Calculated properties

Ti6PtSn (space group Pm-3) by rev-vdW-DF2 -> mean density of states in a window of roughly ±0.4 eV centred on EF 1.220 states/eV per atom
TiVB₂ (space group Pm) by PBEsol (remark: doubtful: it relaxed to a cell whose proportions differ from the given one's by over 8%) -> mean density of states in a window of roughly ±0.4 eV centred on EF 0.442 states/eV per atom, alloy formation enthalpy from the Cmcm parent compounds VB and TiB 5.932 meV per atom
TaAg₄ (space group I4/m) by optB86b-vdW -> mean density of states in a window of roughly ±0.4 eV centred on EF 0.718 states/eV per atom
Nb₂O₂F₃ (space group C2/c), S atom occupying an O lattice site, 1 in 8 by PBEsol -> mean density of states in a window of roughly ±0.4 eV centred on EF 0.378 states/eV per atom
InGeGaTe₃ (space group P3m1), Si atom occupying a Ga lattice site, 1 in 4 by r2SCAN (remark: doubtful) -> mean density of states in a window of roughly ±0.4 eV centred on EF 0.329 states/eV per atom
delta′-NbN (space group P63/mmc), Y substituting for Nb, 1 in 18 by r2SCAN+SOC -> mean density of states in a window of roughly ±0.4 eV centred on EF 0.260 states/eV per atom
V₆RhPt (space group Pm3̄), Fe atom occupying a Rh lattice site, 1 in 4 by HSE03 -> mean density of states in a window of roughly ±0.4 eV centred on EF 0.746 states/eV per atom
ScPt5Si (space group P4/mmm) by r2SCAN+rVV10 -> mean density of states in a window of roughly ±0.4 eV centred on EF 0.332 states/eV per atom
Y₄Ge₂N (space group I4/mmm) by LDA -> mean density of states in a window of roughly ±0.4 eV centred on EF 0.616 states/eV per atom
Ga₃Al₃N₄P₂ (space group P3m1) by LDA -> mean density of states in a window of roughly ±0.4 eV centred on EF 0.065 states/eV per atom
Ba₆NiCu (space group P3̄1c) by HSE06 -> mean density of states in a window of roughly ±0.4 eV centred on EF 0.790 states/eV per atom
Pt₂GeSi (space group Pmc2₁), neutral Pt-site vacancy (site 2 of 4), 32-atom cell by HISS -> mean density of states in a window of roughly ±0.4 eV centred on EF 0.198 states/eV per atom
LaVO₃ (space group R3̄c) by optPBE-vdW (remark: not the ground state) -> mean density of states in a window of roughly ±0.4 eV centred on EF 0.487 states/eV per atom, spin polarization near the Fermi level 88.14 %, largest local magnetic moment (spin contribution) 1.727 μB; vs experimental value: LaVO3 (phase not stated): ordered moment 1.31 μB (for V, 4.2 K)
Mn2FeCo (space group Pmm2) by HSE06 -> mean density of states in a window of roughly ±0.4 eV centred on EF 0.712 states/eV per atom
CaTi2O4 (space group Cmcm), Ba substituting for Ti, 1 in 12 by HSE06 -> mean density of states in a window of roughly ±0.4 eV centred on EF 0.043 states/eV per atom
Pd₄GeSi₃ (space group Pm) by PBEsol -> mean density of states in a window of roughly ±0.4 eV centred on EF 0.276 states/eV per atom
ScPd₆Sb (space group P4/mmm), neutral Sb antisite on the Sc site, 32-atom cell by HSE06 -> mean density of states in a window of roughly ±0.4 eV centred on EF 0.311 states/eV per atom
Zr₂VCo₃ (space group R3̄m), neutral vanadium-site vacancy, 24-atom cell by r2SCAN -> mean density of states in a window of roughly ±0.4 eV centred on EF 0.886 states/eV per atom
LaNiCu11 (space group P-1), neutral Cu vacancy (next to 12 Cu, 1 La and 1 Ni), 26-atom cell by PBEsol -> mean density of states in a window of roughly ±0.4 eV centred on EF 0.387 states/eV per atom
Ti₄GaC₂ (space group Cmcm) by r2SCAN+SOC -> mean density of states in a window of roughly ±0.4 eV centred on EF 0.485 states/eV per atom
BaCuCrAs₂ (space group I4̄m2), neutral Cr-site vacancy, 25-atom cell by PBEsol -> mean density of states in a window of roughly ±0.4 eV centred on EF 0.474 states/eV per atom, spin polarization near the Fermi level 74.55 %, cell spin magnetic moment 8.986 μB, largest local magnetic moment (spin contribution) 2.293 μB
Ti₂Mn₃Si (space group P6₃/mmc), neutral Si-site vacancy, 36-atom cell by r2SCAN -> mean density of states in a window of roughly ±0.4 eV centred on EF 0.929 states/eV per atom
ZrNiBi (space group F-43m), Pt substituting for Ni, 1 in 8 by WC -> mean density of states in a window of roughly ±0.4 eV centred on EF 0.710 states/eV per atom
Hf3GeCN (space group P-3m1), O substituting for N, 12.5% O by HSE06 -> mean density of states in a window of roughly ±0.4 eV centred on EF 0.261 states/eV per atom
Pd₆BiO₈ (space group Fm3̄m) by BLYP -> mean density of states in a window of roughly ±0.4 eV centred on EF 0.225 states/eV per atom
Cu₂Ge (space group P4/nmm), neutral Cu-site vacancy (12-fold site), 24-atom cell by HSE06 -> mean density of states in a window of roughly ±0.4 eV centred on EF 0.271 states/eV per atom
NbRu₃Co₂Al₄ (space group P4mm), neutral Ru-site vacancy (next to 8 Al, 2 Co and 4 Ru), 40-atom cell by rMS-RPBEl -> mean density of states in a window of roughly ±0.4 eV centred on EF 0.531 states/eV per atom
Zr₂MoSi₂ (space group P4/mbm), In atom occupying a Si lattice site, 1 in 12 by r2SCAN+SOC -> mean density of states in a window of roughly ±0.4 eV centred on EF 0.372 states/eV per atom
Y3IrPd2Al3 (space group P31m), neutral Al-on-Y antisite, 27-atom cell by r2SCAN -> mean density of states in a window of roughly ±0.4 eV centred on EF 0.608 states/eV per atom
Mg₃RhAl₃Si₂ (space group P31m), neutral Rh antisite on the Si site, 54-atom cell by PBEsol (remark: doubtful) -> mean density of states in a window of roughly ±0.4 eV centred on EF 0.322 states/eV per atom
NiSi₂ (space group Fm3̄m), Mn atom occupying a Si lattice site, 1 in 16 by LDA -> mean density of states in a window of roughly ±0.4 eV centred on EF 0.290 states/eV per atom, spin polarization near the Fermi level -1.36 %, cell spin magnetic moment 4.063 μB, largest local magnetic moment (spin contribution) 3.600 μB
Zr₁₀Ga₃Bi₃ (space group P6̄2m), neutral Ga-site vacancy, 32-atom cell by HSE03 -> mean density of states in a window of roughly ±0.4 eV centred on EF 0.612 states/eV per atom